Within r²SCAN on r²SCAN+rVV10 geometries, Y-for-Hf substitution at the (010)-plane 180° ferroelectric domain wall in o-phase (Pca2_1) Hf0.5Zr0.5O2 (tetragonal pattern preserved, polar layers aligned, layered cation order alternating along c, ε = -2% biaxial ⊥ polar axis, q = -1, site (0, 0, 0) in the non-polar parent cell, 53 Å² of wall per defect) (remark: not checked against measurements; uncorrected for its images' field, which can attract the wall) is found to have an abs(ΔE) between the two domains of 0.018 eV. AlN [F-43m] (in shear on (111) along [11-2], other stresses relaxed) was studied in r²SCAN, where its minimum eigenvalue of the acoustic tensor at 31.5% shear strain equals 15.5 GPa. 4H-SiC (space group P6₃mc) in which Mg replaces 2.78% of the Si atoms (1.3×10²¹ cm⁻³) (periodic array of neutral dopants, site beside 4 C (quasi-cubic), at the undoped r2SCAN lattice, site symmetry 3m) was studied in r²SCAN (remark: not checked against measurements; another form is close in energy, and other methods may prefer it), where its mean stress-free linear lattice strain equals 0.325 %, its c-axis lattice strain upon cell relaxation equals 0.334 %, its lattice strain perpendicular to the c axis upon cell relaxation equals 0.320 %, its ratio of linear lattice strain to dopant concentration, ε/N equals 2.42 Å3 and its calculated bandgap shift caused solely by the dopants' lattice strain equals 0.000 eV. Within harmonic transition-state theory on r²SCAN+rVV10//rev-vdW-DF2, the reaction CCCHO* + O* → CCCO* + OH* on the Rh(100) surface (remark: the same calculation in rev-vdW-DF2 missed its lab check on barriers) is found to have a log10 of the site-normalized forward rate constant in s⁻¹ at unit coverages, 200 °C of -2.9, a log10 of the site-normalized forward rate constant in s⁻¹ at unit coverages, 300 °C of 0.0, a log10 of the site-normalized forward rate constant in s⁻¹ at unit coverages, 400 °C of 2.1 and a 300 °C reverse rate constant per site at unit coverages, log10(k/s⁻¹) of 0.8. Within r²SCAN, Mn on Nb's site in NbSi2 [P6222] is found to have a Bader charge on Mn of 0.47 e, a magnetic moment on the Mn atom of 2.64 μB, a V_rel of -5.2 Å3, a d_min(Mn-Si) of 2.56 angstrom and a d_min(Mn-Nb) of 3.24 angstrom. Within LAK on r²SCAN geometries, an O atom (bonded to 3 In and 1 Ga at 1.89 to 2.36 Å) in non-crystalline In-Ga oxide of metal composition In:Ga = 3:1 (undefected host, quenched structure no. 8) (remark: such values missed their lab check; a learned potential made the glass) is found to have a C_Q (e²qQ/h) of ¹⁷O of -2.11 MHz. Within HSE06, V_Ga decorated with H near the a-HfO2/a-InGaZnO4 interface (at a depth of 1.0 Å in amorphous InGaZnO4 from interface 1) (remark: one site in one model; the defect moves or rebonds away from this site) is found to have a total spin magnetization in charge state -2 of 0.00 μB, a shortest bond length of the H atom, to O, charge state -2 of 0.969 angstrom and an IAO charge of the H atom, charge state -2 of 0.38 e. The F-H complex (off-center substitutional F at the Ru site, interstitial H) in Ru (ruthenium) [#194] (96-site supercell, F–H distance 3.55 Å, no shared host neighbors, F coordinated by 3 Ru and H by 6 Ru) was studied in r²SCAN (remark: not checked against measurements; may include binding to the vacancy beside F; the interaction reaches far, so further shells and periodic images may matter), where its binding energy E_b (positive values indicate an attractive interaction) equals 0.067 eV.